## Sb23Se11Te66 glass
r2SCAN with HSE06's shift results
remark: a learned potential made the glass
refractive index n at λ = 1550 nm: 5.016

## Ge22Sb20Se25Te33 glass
r2SCAN with HSE06's shift results
remark: a learned potential made the glass
refractive index n at λ = 1550 nm: 3.982